Computed values

PBE+U gives Eu3Cu4Ga7 in C2/m, no. 12 a net magnetic moment of 1.5 μB per atom.
GGA-PBE predicts that MnAl2TiO6 in R3 has a net magnetic moment of 0.5 μB per atom.
HSE06 hybrid DFT predicts that Cr2SbTe2 in P63/mmc has a net magnetic moment of 1.2 μB per atom.
GGA-PBE predicts that chromium monosilicide (CrSi) in F-43m, no. 216 has a net magnetic moment of 1.0 μB per atom.